Computed values

| crystal | space group | system | method | magnetization M [Bohr magnetons per atom] |
|---|---|---|---|---|
| MoMnFeAl | F-43m | (110) surface, 6.1 Å film | rMS-RPBEl | 0.65 |